Calculated properties

- GaSi$_{64}$ (space group P$\bar{4}$3m, No. 215): r2SCAN DOS(E$_{F}$) 0.11 per eV per atom
- Zr$_{5}$FeBi$_{2}$ (space group Pbam, No. 55): r2SCAN average Fe spin magnetic moment within the atomic sphere 0.84 μ_B